DFT results

According to PET-OMat-S (machine-learned potential), PtSrSbAs (space group Amm2) has a polycrystalline shear modulus in the Voigt-Reuss-Hill approximation of 21.42 GPa, a polycrystalline Young's modulus (Hill) of 58.03 GPa, a maximum phonon frequency at Γ (simulation cell) of 179.5 cm⁻¹, a Poisson's ratio (Voigt–Reuss–Hill average) of 0.354, a longitudinal wave speed cL in a polycrystal of 3.462 km s⁻¹ and a shear sound speed (polycrystalline) of 1.644 km s⁻¹.

According to SevenNet-l3i5 (machine-learned potential), Al2Si2O7 (space group P2_1/c) has a polycrystalline shear modulus in the Voigt-Reuss-Hill approximation of 77.24 GPa, a polycrystalline Young's modulus (Hill) of 193.6 GPa, a Poisson's ratio (Voigt–Reuss–Hill average) of 0.253, a longitudinal wave speed cL in a polycrystal of 8.654 km s⁻¹, a shear sound speed (polycrystalline) of 4.974 km s⁻¹ and a Debye characteristic temperature from elastic data of 745.4 K.

At the PET-OMat-S (machine-learned potential) level, Mg3Ni2Sr (space group P6/mmm) shows a polycrystalline shear modulus in the Voigt-Reuss-Hill approximation of 26.48 GPa, a polycrystalline Young's modulus (Hill) of 67.40 GPa, an elastic constant C11 of 74.92 GPa, an elastic constant C12 of 28.62 GPa, an elastic constant C13 of 39.49 GPa and an elastic constant C33 of 82.37 GPa.

At the PET-OMat-S (machine-learned potential) level, Pd3Co4 (space group Immm) shows a polycrystalline shear modulus in the Voigt-Reuss-Hill approximation of 60.01 GPa, a polycrystalline Young's modulus (Hill) of 160.9 GPa, a Poisson's ratio (Voigt–Reuss–Hill average) of 0.341, a longitudinal wave speed cL in a polycrystal of 4.939 km s⁻¹, a shear sound speed (polycrystalline) of 2.429 km s⁻¹ and a Debye characteristic temperature from elastic data of 345.9 K.

At the PET-MAD-S 1.6 (machine-learned potential) level, YPt2In (space group P21/m) shows a polycrystalline shear modulus in the Voigt-Reuss-Hill approximation of 36.45 GPa, a polycrystalline Young's modulus (Hill) of 98.80 GPa, a Poisson's ratio (Voigt–Reuss–Hill average) of 0.355, a longitudinal wave speed cL in a polycrystal of 3.648 km s⁻¹, a shear sound speed (polycrystalline) of 1.729 km s⁻¹ and a Debye characteristic temperature from elastic data of 212.6 K.

At the HSE06 level, Ga2SiTe (space group I-42d) shows a polycrystalline shear modulus in the Voigt-Reuss-Hill approximation of 35.41 GPa, a polycrystalline Young's modulus (Hill) of 88.01 GPa, an elastic constant C11 of 90.21 GPa, an elastic constant C12 of 41.06 GPa, an elastic constant C13 of 39.34 GPa and an elastic constant C33 of 93.26 GPa.

According to PBEsol, Zn2MgSrF8 (space group Cmmm) has a polycrystalline shear modulus in the Voigt-Reuss-Hill approximation of 30.68 GPa, a polycrystalline Young's modulus (Hill) of 82.62 GPa, a Poisson's ratio (Voigt–Reuss–Hill average) of 0.347, a longitudinal wave speed cL in a polycrystal of 5.589 km s⁻¹ and a shear sound speed (polycrystalline) of 2.708 km s⁻¹.

At the SevenNet-l3i5 (machine-learned potential) level, Ba3Sr2Pt (space group Immm) shows a polycrystalline shear modulus in the Voigt-Reuss-Hill approximation of 8.62 GPa, a polycrystalline Young's modulus (Hill) of 23.12 GPa, a Poisson's ratio (Voigt–Reuss–Hill average) of 0.341, a longitudinal wave speed cL in a polycrystal of 3.003 km s⁻¹, a shear sound speed (polycrystalline) of 1.475 km s⁻¹ and a Debye characteristic temperature from elastic data of 130.0 K.

According to MACE-MPA-0 (machine-learned potential), MnPd4Cu4 (space group I4/mmm) has a polycrystalline shear modulus in the Voigt-Reuss-Hill approximation of 57.93 GPa, a polycrystalline Young's modulus (Hill) of 153.4 GPa, an elastic constant C11 of 249.8 GPa, an elastic constant C12 of 69.08 GPa, an elastic constant C13 of 121.5 GPa and an elastic constant C33 of 184.4 GPa.

According to MACE-MPA-0+D3(BJ) (machine-learned potential), ZrHf2S2Se4 (space group C2/m) has a polycrystalline shear modulus in the Voigt-Reuss-Hill approximation of 26.14 GPa, a polycrystalline Young's modulus (Hill) of 62.81 GPa and a Poisson's ratio (Voigt–Reuss–Hill average) of 0.202.

At the MACE-MPA-0 (machine-learned potential) level, Ag4LaBa3 (space group P4/mmm) shows a polycrystalline shear modulus in the Voigt-Reuss-Hill approximation of 13.13 GPa, a polycrystalline Young's modulus (Hill) of 33.52 GPa, an elastic constant C11 of 42.88 GPa, an elastic constant C12 of 18.38 GPa, an elastic constant C13 of 14.25 GPa and an elastic constant C33 of 45.11 GPa.

According to PET-MAD-S 1.6 (machine-learned potential), SnSc4C2Se (space group P-6m2) has a polycrystalline shear modulus in the Voigt-Reuss-Hill approximation of 68.63 GPa, a polycrystalline Young's modulus (Hill) of 164.5 GPa, an elastic constant C11 of 185.5 GPa, an elastic constant C12 of 42.67 GPa, an elastic constant C13 of 40.58 GPa and an elastic constant C33 of 200.7 GPa.

According to PET-MAD-S 1.6 (machine-learned potential), PbLiRbCl6 (space group P312) has a polycrystalline shear modulus in the Voigt-Reuss-Hill approximation of 7.02 GPa, a polycrystalline Young's modulus (Hill) of 18.00 GPa, an elastic constant C11 of 27.60 GPa, an elastic constant C12 of 10.21 GPa, an elastic constant C13 of 8.53 GPa and an elastic constant C33 of 17.44 GPa.

According to PBEsol, VCsSe3 (space group C222_1) has a polycrystalline shear modulus in the Voigt-Reuss-Hill approximation of 12.10 GPa, a polycrystalline Young's modulus (Hill) of 30.43 GPa, a Poisson's ratio (Voigt–Reuss–Hill average) of 0.258, a longitudinal wave speed cL in a polycrystal of 2.692 km s⁻¹, a shear sound speed (polycrystalline) of 1.538 km s⁻¹ and a Debye characteristic temperature from elastic data of 168.9 K.

At the PET-OMAD-S (machine-learned potential) level, SiGe2 (space group C2221) shows a polycrystalline shear modulus in the Voigt-Reuss-Hill approximation of 39.76 GPa, a polycrystalline Young's modulus (Hill) of 97.72 GPa, a Poisson's ratio (Voigt–Reuss–Hill average) of 0.229, a Vickers hardness (empirical model) of 6.003 GPa, a longitudinal wave speed cL in a polycrystal of 4.758 km s⁻¹ and a shear sound speed (polycrystalline) of 2.821 km s⁻¹.

At the r2SCAN level, AlKSTe (space group I2_12_12_1) shows a polycrystalline shear modulus in the Voigt-Reuss-Hill approximation of 12.45 GPa, a polycrystalline Young's modulus (Hill) of 32.44 GPa, a Poisson's ratio (Voigt–Reuss–Hill average) of 0.303, a longitudinal wave speed cL in a polycrystal of 3.809 km s⁻¹, a shear sound speed (polycrystalline) of 2.026 km s⁻¹ and a Debye characteristic temperature from elastic data of 214.8 K.